Task: estimate the rVV10 result for Lu2PbCl2 (R-3m).
Answer: lowest optical-branch frequency at the BZ center (negative for an imaginary mode) 65.26 cm-1

Task: estimate the PET-OMat-S (machine-learned potential) result for MgLaNi2Ga2 (P-3m1).
Answer: lowest optical-branch frequency at the BZ center (negative for an imaginary mode) 81.78 cm-1

Task: estimate the DFT (PBEsol) result for Sr2ZnNBi (P2_1/m).
Answer: lowest optical-branch frequency at the BZ center (negative for an imaginary mode) 46.63 cm-1

Q: What does MACE-MPA-0 (machine-learned potential) give for Hf4BiAsP2 (P-6m2)?
A: The lowest optical-branch frequency at the BZ center (negative for an imaginary mode) is 65.22 cm-1.

Task: estimate the DFT (PBEsol) result for TaVSi (Pnma).
Answer: lowest optical-branch frequency at the BZ center (negative for an imaginary mode) 103.7 cm-1

Task: estimate the PET-OMAD-S (machine-learned potential) result for Cs2AuCuSe2 (C2/m).
Answer: lowest optical-branch frequency at the BZ center (negative for an imaginary mode) 25.23 cm-1

Q: What does PET-OMAD-S (machine-learned potential) give for Ir3Zn (I4/mmm)?
A: The lowest optical-branch frequency at the BZ center (negative for an imaginary mode) is 147.1 cm-1.

Q: What does MACE-MPA-0 (machine-learned potential) give for Y6In3O2 (I4/mmm)?
A: The lowest optical-branch frequency at the BZ center (negative for an imaginary mode) is 44.82 cm-1.

Task: estimate the DFT (PBEsol) result for ordered Mg0.5Cd0.5S0.25Te0.75 (Cm).
Answer: lowest optical-branch frequency at the BZ center (negative for an imaginary mode) 32.10 cm-1

Q: What does PET-OMat-S (machine-learned potential) give for Sr4BiBr5 (C2/m)?
A: The lowest optical-branch frequency at the BZ center (negative for an imaginary mode) is 30.53 cm-1.

Q: What does MACE-MPA-0 (machine-learned potential) give for Zr4NiGa (I422)?
A: The lowest optical-branch frequency at the BZ center (negative for an imaginary mode) is 58.74 cm-1.

Q: What does DFT (PBEsol) give for LiSr2RuO6 (I4/m) (remark: doubtful)?
A: The lowest optical-branch frequency at the BZ center (negative for an imaginary mode) is 61.94 cm-1.

Task: estimate the DFT (PBEsol) result for Ti3Nb2 (I4/mmm).
Answer: lowest optical-branch frequency at the BZ center (negative for an imaginary mode) 82.58 cm-1

Task: estimate the PET-MAD-S 1.6 (machine-learned potential) result for Ba6Mg2In (Fmmm).
Answer: lowest optical-branch frequency at the BZ center (negative for an imaginary mode) 40.01 cm-1

Task: estimate the SevenNet-0 (machine-learned potential) result for ScZr3Cu4 (P4/mmm).
Answer: lowest optical-branch frequency at the BZ center (negative for an imaginary mode) 51.38 cm-1

Task: estimate the DFT (PBEsol) result for MoRu6Al5 (Immm).
Answer: lowest optical-branch frequency at the BZ center (negative for an imaginary mode) 121.7 cm-1

Q: What does rVV10 give for TiZrTaSe6 (R3)?
A: The lowest optical-branch frequency at the BZ center (negative for an imaginary mode) is 61.16 cm-1.

Q: What does DFT (PBEsol) give for Hf2NbC3 (I4/mmm)?
A: The lowest optical-branch frequency at the BZ center (negative for an imaginary mode) is 138.5 cm-1.

Task: estimate the DFT (PBEsol) result for AuAg5Zn6 (Cmmm).
Answer: lowest optical-branch frequency at the BZ center (negative for an imaginary mode) 21.27 cm-1

Q: What does PET-OMAD-S (machine-learned potential) give for Ta2Nb7 (C2/m)?
A: The lowest optical-branch frequency at the BZ center (negative for an imaginary mode) is 76.83 cm-1.

Task: estimate the EAM (force field) result for Co2NiAg (I4/mmm).
Answer: lowest optical-branch frequency at the BZ center (negative for an imaginary mode) 138.7 cm-1

Task: estimate the DFT (PBEsol) result for Ca4PBr5 (C2/m).
Answer: lowest optical-branch frequency at the BZ center (negative for an imaginary mode) 41.97 cm-1

Q: What does PET-OMat-S (machine-learned potential) give for YHfNi2Al4 (Amm2)?
A: The lowest optical-branch frequency at the BZ center (negative for an imaginary mode) is 104.3 cm-1.

Q: What does MACE-MPA-0 (machine-learned potential) give for Mn4Co3Ni (P4/mmm)?
A: The lowest optical-branch frequency at the BZ center (negative for an imaginary mode) is 110.9 cm-1.

Task: estimate the MACE-MPA-0 (machine-learned potential) result for ordered Ba0.5Sr0.5MgBi2 (I4mm).
Answer: lowest optical-branch frequency at the BZ center (negative for an imaginary mode) -38.85 cm-1

Q: What does DFT (PBEsol) give for CuNb2O6 (P-1) (remark: not the ground state)?
A: The lowest optical-branch frequency at the BZ center (negative for an imaginary mode) is 122.8 cm-1.

Task: estimate the DFT (PBEsol) result for Ca6ZnGa (I4/mmm).
Answer: lowest optical-branch frequency at the BZ center (negative for an imaginary mode) 55.57 cm-1

Task: estimate the PET-MAD-S 1.6 (machine-learned potential) result for Ba3Ca4 (I4/mmm) (remark: doubtful: it relaxed to a cell whose proportions differ from the given one's by over 8%).
Answer: lowest optical-branch frequency at the BZ center (negative for an imaginary mode) 38.87 cm-1

Task: estimate the SevenNet-0 (machine-learned potential) result for Nb2MoGa2 (P4/mbm).
Answer: lowest optical-branch frequency at the BZ center (negative for an imaginary mode) 38.44 cm-1

Q: What does DFT (PBEsol) give for RhCo4 (R-3m)?
A: The lowest optical-branch frequency at the BZ center (negative for an imaginary mode) is 87.70 cm-1.

Task: estimate the DFT (PBEsol) result for Sc6Sb3AsSe2 (C2/m).
Answer: lowest optical-branch frequency at the BZ center (negative for an imaginary mode) 77.07 cm-1

Q: What does PET-OMat-S+D3(BJ) (machine-learned potential) give for ordered Li2S0.5Se0.5 (P4/mmm)?
A: The lowest optical-branch frequency at the BZ center (negative for an imaginary mode) is 155.6 cm-1.